Computed values

- 2H-WS2 in P63/mmc, N on S's site, 2H polytype, at the measured lattice, charge -1, C3v symmetry, local vibrational mode: the highest of 3: r2SCAN Δω_harm (¹⁴N → ¹⁵N at the defect N) -18.3 cm-1
- CuAu-I ordered In0.5Ga0.5As in P-4m2, no. 115, complex of substitutional S on the As site and H in an interstitial position, In and Ga in alternate (001) planes (the real alloy is mostly random), charge 0, Cs symmetry, local vibrational mode: the 4th highest of 5: r2SCAN harmonic isotope shift for ³²S → ³⁴S at the S atom of the defect -6.2 cm-1
- ZB indium monophosphide, complex of substitutional C on the P site and substitutional Si on the In site, charge 0, C3v symmetry, local vibrational mode: the highest of 6 found about its light atoms, shared by the defect's Si and C: r2SCAN (remark: further local modes may be missing) change in harmonic wavenumber when the defect's carbon-12 atom is replaced by carbon-13 -20.6 cm-1, harmonic vibrational frequency shift on substituting ³⁰Si for the defect's ²⁸Si -4.2 cm-1
- wurtzite GaN in P63mc, B on Ga's site next to B on Ga's site, charge +1, C1 symmetry, local vibrational mode: the 11th highest of 13 found about its light atoms, in a phonon gap: r2SCAN (remark: its lab check passed, but had no case like this; further local modes may be missing) harmonic isotope shift for ¹¹B → ¹⁰B at both B atoms of the defect 4.9 cm-1
- baddeleyite (zirconium(IV) oxide), complex of substitutional Mg on the Zr site and substitutional Si on the Zr site, charge -2, C1 symmetry, local vibrational mode: the 3rd highest of 3, mainly a stretch of O-Si: r2SCAN (remark: its lab check passed, but had no case like this; the structure may be metastable in r2SCAN) harmonic vibrational frequency shift on substituting ³⁰Si for the defect's ²⁸Si -6.0 cm-1, ¹⁶O → ¹⁸O isotope shift of the harmonic frequency for an O atom 1.65 Å from the defect Si atom -28.1 cm-1
- monoclinic HfO2 in P21/c, Ca on Hf's site next to N on O's site, charge +3, at a 3-fold site of O, C1 symmetry, local vibrational mode: the highest of 2: r2SCAN (remark: its lab check passed, but had no case like this; the structure may be metastable in r2SCAN) Δω_harm (¹⁴N → ¹⁵N at the defect N) -22.1 cm-1
- 2H-aluminium nitride, complex of substitutional Ca on the Al site and H in an interstitial position, charge +1, C1 symmetry, local vibrational mode: the highest of 3, mainly a stretch of N-H: r2SCAN H→D isotope shift of the defect's harmonic vibrational frequency -903.6 cm-1, harmonic H/D frequency ratio with the defect's H replaced by D 1.371, change in harmonic vibrational frequency upon ¹⁵N labeling of one ¹⁴N located 1.02 Å from the H of the defect -6.8 cm-1
- c-boron monoarsenide, complex of substitutional C on the As site and substitutional C on the As site, charge 0, Cs symmetry, local vibrational mode: the 11th highest of 12 found about its light atoms, in a phonon gap: r2SCAN (remark: its lab check passed, but had no case like this; the structure may be metastable in r2SCAN; a nearby empty level may soften the modes too much; further local modes may be missing) change in harmonic wavenumber when both of the defect's carbon-12 atoms are replaced by carbon-13 -5.4 cm-1
- A-lanthanum sesquioxide, substitutional C on the La site, charge +1, at a 4-fold site of O, 4-fold site of O and a 4-fold site of O, C1 symmetry, local vibrational mode: the highest of 6: r2SCAN (remark: its lab check passed, but had no case like this; the structure may be metastable in r2SCAN) change in harmonic wavenumber when the defect's carbon-12 atom is replaced by carbon-13 -39.4 cm-1
- 3C-gallium monophosphide, complex of substitutional Si on the Ga site and a Ga vacancy, charge 0, Cs symmetry, local vibrational mode: the highest of 4, mainly a stretch of P-Si: r2SCAN (remark: the ground state's spin is unsure; a nearby empty level may soften the modes too much) harmonic vibrational frequency shift on substituting ³⁰Si for the defect's ²⁸Si -8.9 cm-1
- zinc-blende gallium monoarsenide, complex of substitutional O on the As site and H in an interstitial position, charge +2, Cs symmetry, local vibrational mode: the 2nd highest of 5, a bend or wag of H across its bond to O: r2SCAN H→D isotope shift of the defect's harmonic vibrational frequency -272.2 cm-1, harmonic H/D frequency ratio with the defect's H replaced by D 1.379, harmonic ¹⁶O → ¹⁸O isotope shift for the defect O atom -2.3 cm-1
- zinc-blende Si0.5Ge0.5, complex of substitutional B on the Ge site and substitutional P on the Ge site, an ordered alloy, charge 0, Cs symmetry, local vibrational mode: the highest of 10: r2SCAN ¹¹B→¹⁰B isotope shift of the harmonic frequency for the defect's B atom 23.8 cm-1
- carbon in Fd-3m, no. 227, complex of Sn at a substitutional site and interstitial C, charge -1, Cs symmetry, local vibrational mode: the highest of 5 found about its light atoms, mainly a stretch of C-C: r2SCAN (remark: the defect has a further local mode, which wasn't calculated) change in harmonic wavenumber when the defect's carbon-12 atom is replaced by carbon-13 -37.8 cm-1, harmonic isotope shift ν(¹³C) − ν(¹²C) for one C neighbor 1.32 Å from the defect's C -28.3 cm-1
- beta-gallium sesquioxide, complex of substitutional Mg on the Ga site and substitutional Si on the Ga site, charge 0, at a 6-fold site of Ga and a 4-fold site of Ga, C1 symmetry, local vibrational mode: the 2nd highest of 4, mainly a stretch of O-Si: r2SCAN (remark: its lab check passed, but had no case like this) harmonic vibrational frequency shift on substituting ³⁰Si for the defect's ²⁸Si -10.3 cm-1, ¹⁶O → ¹⁸O isotope shift of the harmonic frequency for an O atom 1.65 Å from the defect Si atom -16.3 cm-1
- alpha-quartz germanium(IV) oxide, substitutional Si on the Ge site, charge 0, C2 symmetry, local vibrational mode: the 9th highest of 10, in a phonon gap: r2SCAN (remark: its lab check passed, but had no case like this) harmonic vibrational frequency shift on substituting ³⁰Si for the defect's ²⁸Si -1.4 cm-1
- diamond-cubic germanium, complex of N at a substitutional site and F in an interstitial position, at the measured lattice, charge 0, C1 but nearly Cs symmetry, local vibrational mode: the 3rd highest of 4: r2SCAN (remark: the structure may be metastable in r2SCAN) Δω_harm (¹⁴N → ¹⁵N at the defect N) -15.9 cm-1